When (ethylcyclopentadienyl)(pyrrolyl)ruthenium adsorbed on a full inhibitor layer of acetic acid (bound by AcOH + OH* → C2H3O2* + H2O; 3.4 per nm²), less one molecule per cell, on OH-terminated amorphous SiO2 (4.1 OH nm⁻²) (1.45 nm² cell, gas at 10 Pa) is calculated with transition-state theory on r2SCAN+rVV10 (remark: not checked against measurements; one patch of a glass that a learned potential made; the slab has a lower form; with estimated vibrations), the log10 θ_mol,eq (fractional, non-reactive) at 250 °C is -5.1.

When tetrakis(ethylmethylamido)hafnium adsorbed on a full inhibitor layer of pyridine (bound by pyridine → pyridine*; 2.5 per nm²), less one molecule per cell, on bare ruthenium(0001) (1.57 nm² cell, gas at 10 Pa) is calculated with transition-state theory on r2SCAN+rVV10 (remark: not checked against measurements; with estimated vibrations), the log10 θ_mol,eq (fractional, non-reactive) at 250 °C is -3.9.